α-quartz SiO2 in P3221, N atom occupying an O lattice site, charge +1, spin 1, about C1 symmetry, nucleus: O with 2 Si at 1.58 to 1.63 Å, 2.67 Å from the atom with the most spin by DD-PBE0 on HSE06 geometries (remark: HSE06, which gave the structure, may spread the hole too far) -> isotropic ¹⁷O hyperfine coupling a -1.24 MHz, axial ¹⁷O hyperfine coupling b (A∥ = a + 2b) -2.91 MHz, quadrupole coupling eQVzz/h of ¹⁷O -5.48 MHz, net spin on the atom (in its Voronoi cell) 0.032 electrons